First-principles data

According to LDA+U, C14H6Mn2O6 in P-1 (at 1.5 GPa) has a calculated smallest direct gap of 2.771 eV.
According to r2SCAN+rVV10, C4H5BrN2O in P-1, triclinic ((001) plane strained biaxially by -3%, remaining dimensions unchanged) has a calculated smallest direct gap of 4.153 eV.
At the PBEsol+U level, Cu2CdSiSe3Te in Cm shows a calculated smallest direct gap of 0.747 eV.
According to WC, S4 Se1 Sr6 Te1 in C2/m, monoclinic has a calculated smallest direct gap of 2.354 eV.
At the GW (G0W0@r2SCAN) level, In1 La2 O6 Sc1 in C2/m, monoclinic shows a calculated smallest direct gap of 6.047 eV.
According to DFT-HSE06, In4Al3P6Sb in R3m has a calculated smallest direct gap of 1.169 eV.
According to DD-r2SCANH, O6 Pb2 Sn1 Zr1 in P4/mmm, tetragonal has a calculated smallest direct gap of 3.931 eV and a median energy of the optical transitions of 7.580 eV.
At the B3LYP level, As1 Ba1 Hf1 O8 P1 in Cm, monoclinic ((100) biaxial strain, ε = +1.6%) shows a calculated smallest direct gap of 6.688 eV.
According to DFT-HSE06, As4 B5 P1 in R3m, rhombohedral has a calculated smallest direct gap of 3.415 eV and a hole mass (harmonic mean over directions) of 0.242 m_e.
At the r2SCAN+D4 level, IBrCl2 in P-1 shows a calculated smallest direct gap of 1.722 eV.
At the DFT-HSE06 level, Sb2 Sn1 Te4 in R-3m, rhombohedral (uniaxially strained by +1.5% along [1-100], zero transverse strain) shows a calculated smallest direct gap of 0.510 eV.
According to DFT-PBEsol, Al2 As3 In2 P1 in Cmm2, orthorhombic ((001) plane strained biaxially by +3%, remaining dimensions unchanged) has a calculated smallest direct gap of 0.504 eV.